Computed values

In0.0625Al0.4375Ga0.5N/GaN on GaN(0001) by HSE06 + SOC (remark: this method failed a lab check: barrier for holes) => valence band step from the second layer to the first layer -0.286 eV
K0.5Na0.5TaO3/Ba0.5Sr0.5TiO3 heterojunction on a (001) K0.5Ag0.5NbO3 substrate by a dielectric-dependent hybrid + SOC => valence band step from the second layer to the first layer -0.433 eV, calculated band gap E_g of the first layer 3.91 eV, calculated band gap E_g of the second layer 3.27 eV
β-Al1.25In0.25Ga0.5O3/β-Al1.25Ga0.75O3 heterojunction on a (−201) β-Al1.25Ga0.75O3 substrate by a dielectric-dependent hybrid + SOC (remark: this method failed a lab check: barrier for holes) => valence band step from the second layer to the first layer 0.304 eV
Al0.375Ga0.625N/AlN heterojunction on a (0001) AlN substrate by HSE06 + SOC (remark: this method failed a lab check: barrier for holes) => valence band step from the second layer to the first layer 0.536 eV
Al0.5625Ga0.4375N/Al0.3125Ga0.6875N heterojunction on a (0001) GaN substrate by HSE06 + SOC (remark: this method failed a lab check: barrier for holes) => valence band step from the second layer to the first layer -0.0909 eV
ZnO/Mg0.125Cd0.125Zn0.75O heterojunction on a (10−10) ZnO substrate by HSE06 + SOC (remark: this method failed a lab check: barrier for holes) => valence band step from the second layer to the first layer 0.0472 eV
Ca0.5Pb0.5SnO3/KTaO3 on PrScO3(001) by a dielectric-dependent hybrid + SOC => valence band step from the second layer to the first layer 0.639 eV, calculated band gap E_g of the first layer 3.30 eV, calculated band gap E_g of the second layer 3.68 eV
Si0.09375Ge0.90625/Zn0.375Cd0.25Mg0.375S heterojunction on a (110) Ge substrate by HSE06 + SOC => valence band step from the second layer to the first layer 2.49 eV, calculated band gap E_g of the first layer 0.749 eV, calculated band gap E_g of the second layer 3.19 eV